a (11-20)-oriented MgBeO2 surface (space group P3m1) (4.5 Å thick film) was studied in DFT-LDA, where its ionization energy equals 5.78 eV.

MnFe3 (space group Cmmm) was studied in DFT (PBE), where its N(E) within ~0.2 eV of EF equals 1.028 states/eV per atom, its Fermi velocity averaged over the Fermi surface equals 3.012 10⁵ m/s, its DOS spin polarization near EF equals 46.04 % and its maximum atom-resolved spin moment equals 2.296 μ_B.

Within r2SCAN meta-GGA, vanadium on the Ti site (site 2 of 3) in Ti3WAl8 (space group Amm2) (substituted fraction x = 1/9) is found to have a substitution energy of 0.76 eV.

Mg2SnSiN4 (space group I-4) was studied in MACE-MPA-0 (machine-learned potential), where its ΔHf equals -0.78 eV atom⁻¹.

a (1 0 0)-oriented AgBiSCl2 surface (space group Cmcm) (4.0 Å thick film) was studied in PET-OMat-S (machine-learned potential), where its surface energy γ equals 0.10 J/m².

Within AM05, α-Ge3N4 is found to have a calculated widest DOS gap near the Fermi level EF of 1.898 eV and a calculated energy of the lowest unoccupied state relative to the highest occupied state of 1.898 eV.

Within MACE-MPA-0 (machine-learned potential), ordered Cd0.125Hg0.375Zn0.5Se (space group R3m) is found to have a cell volume per atom of 27.1 Å³/atom.

V_Ge⁰ in ordered CoGe0.25Si0.75 (space group R3) (vs. pure elements, 32 atoms/cell) was studied in MACE-MPA-0+D3(BJ) (machine-learned potential), where its defect formation energy equals 1.72 eV.

Within r²SCAN+D3(BJ), S_Se⁰ (site 2 of 3) in ZrSSe (space group P3m1) (vs. pure elements, 36 atoms/cell) is found to have a defect formation energy of -0.45 eV.

Within r2SCAN meta-GGA, V_C⁰ in 3C-SiC (54-atom supercell) (remark: doubtful: the moment doesn't fit the electron count, so bands are partly filled on this k-mesh) is found to have a total spin moment ms of the cell of 0.841 μ_B and a maximum atom-resolved spin moment of 0.066 μ_B.

Within DFT (PBEsol), the (11-20) surface of CrHf2CN2 (space group P3m1) (4.8 Å film) is found to have a net magnetization of 0.22 μ_B/atom.

TaAsO5 (space group P4/nmm) was studied in DFT-LDA, where its ΔHf equals -2.32 eV atom⁻¹.

Within WC, the (110) surface of zinc-blende GaN (space group F-43m) (14.6 Å film) (remark: doubtful: it includes the strain energy of another functional's geometry) is found to have a surface energy γ of 2.01 J/m².

Within DFT (PBE), the (010) surface of C54 TiSi2 (space group Fddd) (10.3 Å film) is found to have a ⟨dNN⟩ of 2.524 angstrom, a slab thickness between the outermost nuclei of 9.347 angstrom and a minimum distance between any two atoms of 2.498 angstrom.

The (010) surface of FeB-type TiSi (space group Pnma) (3.6 Å film) was studied in DFT-LDA, where its N(E) within ~0.2 eV of EF equals 0.901 states/eV per atom.

Within r2SCAN meta-GGA, a (1 0 0)-oriented SrFe2As2 surface (space group I4/mmm) (6.0 Å thick film) is found to have a N(E) within ~0.2 eV of EF of 0.408 states/eV per atom, a DOS spin polarization near EF of 18.24 % and a maximum atom-resolved spin moment of 2.839 μ_B.

InGaS3 (space group R3c) was studied in DFT (PBE), where its lattice parameter a equals 6.444 angstrom, its c equals 17.32 angstrom, its crystallographic density Dx equals 4.492 g/cm^3, its ⟨dNN⟩ equals 2.437 angstrom and its average distance from Ga to its 6 nearest neighbors equals 2.533 angstrom.

Within HSE06 hybrid DFT, a (1 0 0)-oriented ordered In0.5Ga0.5Sb surface (space group Pmn21) (4.4 Å thick film) is found to have an ionization energy of 5.42 eV.

MgHfO3 (space group C2/m) was studied in DFT (PBE) (remark: doubtful), where its CBM effective mass equals 0.50 m_e.

P_Si (site 1 of 10) in SnGeSi10 (space group Cm) (substituted fraction x = 1/30) was studied in r2SCAN meta-GGA, where its lattice parameter a equals 14.50 angstrom, its lattice parameter b equals 3.908 angstrom, its c equals 9.344 angstrom, its ⟨d⟩ from the doped site to its 4 NNs equals 2.375 angstrom and its volume change per atom equals -0.425 %.

Within HSE06@PBE, a sheet of epsilon-GaSe (1 ML) is found to have an electron affinity of 3.46 eV. In experiments on GaSe (phase not stated), the electron affinity is 3.35 eV.

A sheet of InS (space group P-6m2) (1 ML) was studied in DFT-LDA, where its calculated band-gap energy equals 1.73 eV. When bulk InS (orthorhombic, Pnnm) is measured, the band gap is 2.07 eV (4.2 K).

Within SevenNet-l3i5 (machine-learned potential), Ta2Nb4HgSn (space group Pm) is found to have a Voigt–Reuss–Hill shear modulus of 38.84 GPa, a polycrystalline Young's modulus (Hill) of 108.4 GPa, a maximum zone-centre vibrational frequency of the computational cell of 194.0 cm-1, an enthalpy of mixing ΔH_mix from the Pm-3 end members Nb6HgSn and Ta6HgSn of -4.857 meV per atom, a ν_VRH of 0.395 and a longitudinal wave speed cL in a polycrystal of 4.405 km s⁻¹.

a (1 1 0)-oriented chalcopyrite AgInS2 surface (6.3 Å thick film) was studied in r2SCAN meta-GGA, where its electron affinity equals 4.28 eV.